First-principles data

Fe2HBr6 (P-1) by r2SCAN+U+rVV10 shifted to the HSE06 gap -> index of refraction at 589 nm approximately perpendicular to the bc-plane 2.11, refractive index at 589 nm in a direction 29° from the b axis 2.16, refractive index at 589 nm at 24° to the c axis 2.38
VCo₂Te₃ (P2₁/m) by r2SCAN+rVV10 -> tellurium 5p occupation number per atom 4.4, normalized first moment of the occupied Te 5p projected density of states about E_F -3.26 eV
SnMgSb (P2₁/m) by r2SCAN+rVV10 -> ħω_p 4.87 eV, RMS Fermi velocity 10.1 ×10⁵ m/s, electrical resistivity times electron MFP 22.6 ×10⁻¹⁶ Ω m², smallest principal plasma frequency 1.88 eV, maximum plasma energy ħω_p 6.35 eV, resistivity–mean free path product along the best axis 13.6 ×10⁻¹⁶ Ω m²
Ga₅Ir₆Zr (Cmmm) by DFT-r2SCAN -> ħω_p 4.79 eV, RMS Fermi velocity 7.41 ×10⁵ m/s, electrical resistivity times electron MFP 16.3 ×10⁻¹⁶ Ω m², smallest principal plasma frequency 3.90 eV, maximum plasma energy ħω_p 5.94 eV, resistivity–mean free path product along the best axis 10.3 ×10⁻¹⁶ Ω m²
Ni₂ScCaP₂ (P3̄m1) by DFT-r2SCAN -> V_zz at the Ca nucleus -1.19 ×10²¹ V/m², EFG asymmetry parameter η at the Ca site 0.00, modulus of the calcium nuclear quadrupole coupling e²Qq/h 1.18 MHz, highest pure quadrupole resonance frequency of calcium 0.253 MHz, V_zz at the Sc nucleus -0.79 ×10²¹ V/m², EFG asymmetry parameter η at the Sc site 0.00
Pd₂SrSi (Cmcm) by DFT-r2SCAN (remark: elastically unstable) -> calculated density 6.59 g cm⁻³
ZrTl₂Cl₅F (I4mm) by r2SCAN+rVV10 -> electron density-of-states effective mass 2.2 m_e, electron effective density of states (Nc) at 300 K 8.4e+19 cm^-3, ΔE to next CB 0.47 eV, effective mass (holes) 0.94 m_e, hole density-of-states effective mass 0.99 m_e, N_V (300 K) 2.5e+19 cm^-3
AlBiSCl₄ (I4̄) by r2SCAN+rVV10 -> bismuth 6s occupation number per atom 1.9, centre of gravity of the occupied Bi 6s states with respect to the top of the valence band -9.15 eV, bismuth 6p occupation number per atom 2.0, aluminum 3p occupation number per atom 1.5, sulfur 3p occupation number per atom 4.5, centre of gravity of the occupied S 3p states with respect to the top of the valence band -1.32 eV
NiCo₆P₄ (P6̄m2) by DFT-r2SCAN -> V_zz at the Ni nucleus 4.96 ×10²¹ V/m², EFG asymmetry parameter η at the Ni site 0.01, modulus of the nickel nuclear quadrupole coupling e²Qq/h 19.4 MHz, highest pure quadrupole resonance frequency of nickel 9.71 MHz
Sn₂RhSr (Cmcm) by DFT-r2SCAN -> C11 98.2 GPa, C12 53.1 GPa, C13 36.4 GPa, C22 119 GPa, C23 70.8 GPa, C33 111 GPa
CoZnON (P4/nmm) by DFT-r2SCAN -> Bader volume averaged over Zn sites 11.3 Å^3, Bader volume averaged over Co sites 9.3 Å^3, Bader volume averaged over O sites 12.8 Å^3, Bader volume averaged over N sites 14.0 Å^3
Sc₆As₂S (C2/m) by DFT-r2SCAN -> ħω_p 1.76 eV, RMS Fermi velocity 2.03 ×10⁵ m/s, electrical resistivity times electron MFP 34.2 ×10⁻¹⁶ Ω m², smallest principal plasma frequency 1.14 eV, maximum plasma energy ħω_p 2.38 eV, resistivity–mean free path product along the best axis 18.8 ×10⁻¹⁶ Ω m²
SrZn2Al (Cmcm) by DFT-r2SCAN -> imaginary part of the dielectric constant due to interband transitions at 3 eV 13, imaginary part of the dielectric constant due to interband transitions at 5 eV 3.7
La5Sn4 (Pnma) by DFT-r2SCAN -> Bader volume averaged over La sites 26.5 Å^3, Bader volume averaged over Sn sites 42.8 Å^3
InY₄Si (P2₁/m) by DFT-r2SCAN -> yttrium 4d occupation number per atom 2.0, normalized first moment of the occupied Y 4d projected density of states about E_F -1.48 eV, indium 5s occupation number per atom 1.2, normalized first moment of the occupied In 5s projected density of states about E_F -5.61 eV, indium 5p occupation number per atom 2.6, normalized first moment of the occupied In 5p projected density of states about E_F -1.53 eV
C₂H₁₈MnN₂O₁₂S₂ (P1̄) by DFT-HSE06 -> theoretical bandgap 5.96 eV
LiCrVP₄O₁₄ (P1) by r2SCAN+U shifted to the HSE06 gap -> refractive index at 589 nm in a direction 40° from the b axis 1.77, refractive index at 589 nm at 39° to the c axis 1.81, real part of the refractive index at 589 nm with the electric field 44° off the a axis 1.85
SnZn₂Ag₄ (I4/mmm) by DFT-r2SCAN -> ρλ product along the least favorable axis 11.7 ×10⁻¹⁶ Ω m²
Sn₂IrSrGe (I4mm) by DFT-r2SCAN -> ratio of absorption cross-section to particle volume for a small sphere suspended in water at wavelengths of 400 to 700 nm 17 μm²/μm³, ratio of absorption cross-section to particle volume for a small sphere suspended in water at wavelengths of 700 to 1350 nm 4.9 μm²/μm³
Zn₁₆Ca₆N (Im3̄m) by DFT-r2SCAN (remark: metallic, and in good metals electrons carry most of the heat) -> K/G 2.13, longitudinal sound velocity 4.46 km/s, transverse acoustic velocity 2.40 km/s, Debye velocity 2.68 km/s, Debye temperature 305 K, minimum lattice thermal conductivity 0.76 W/(m·K)
RbLi2Au2Sb2 (R-3m), 121Sb Mössbauer spectrum by r2SCAN+rVV10 -> antimony isomer shift referenced to InSb 0.52 mm/s, Sb quadrupole coupling constant 11.05 mm/s, V_zz at the Sb nucleus -25.2 ×10²¹ V/m², EFG asymmetry parameter η at the Sb site 0.00
BaZnBe₂B₂O₆F₂ (P3̄) by DFT-r2SCAN -> modulus of the zinc nuclear quadrupole coupling e²Qq/h 7.14 MHz, highest pure quadrupole resonance frequency of zinc 2.14 MHz, V_zz at the Be nucleus 0.33 ×10²¹ V/m², EFG asymmetry parameter η at the Be site 0.00, modulus of the beryllium nuclear quadrupole coupling e²Qq/h 0.418 MHz, highest pure quadrupole resonance frequency of beryllium 0.209 MHz
Rh₂VNb₅ (P4̄m2) by r2SCAN + spin-orbit coupling -> anisotropy constant K -0.092 MJ/m³, anisotropy energy E_ani -0.076 meV per magnetic atom
AuYSrTe₃ (P2₁/m) by r2SCAN+rVV10 -> effective mass of holes in the b direction 0.16 m_e, m* of holes at 9° from the normal to (100) 1.0 m_e, effective hole mass along a direction tilted 9° from the c axis 2.1 m_e